Simulation summary

[rev-vdW-DF2] OOH adsorbed on Rh(111) precovered with 1.9 (MeCp) per nm², 1.57 nm² cell (remark: an adsorbed state may be short-lived): shortest bond from adsorbate O to surface Rh = 2.09 Å, O-O bond length within the adsorbate = 1.55 Å, O-H bond length within the adsorbate = 0.99 Å